DFT-PBEsol predicts that Mn₂FeIr₂CoAl₂ (#115) has a density of states within about 0.2 eV of the Fermi level of 0.712 states/eV per atom, a spin polarisation near the Fermi level of 95.49 %, a shear modulus (Hill average) of 98.62 GPa, a Young's modulus (Hill average) of 258.7 GPa, an elastic constant C11 of 403.7 GPa and an elastic constant C12 of 86.39 GPa.
BEEF-vdW predicts that VCuAl (#129) has a density of states within about 0.2 eV of the Fermi level of 0.558 states/eV per atom.
DFT-PBEsol gives Ge₄SiC (#156) a density of states within about 0.2 eV of the Fermi level of 0.151 states/eV per atom.
OFR2 gives TiLi (#129) a density of states within about 0.2 eV of the Fermi level of 0.859 states/eV per atom and a mean Fermi velocity of 2.628 10⁵ m/s.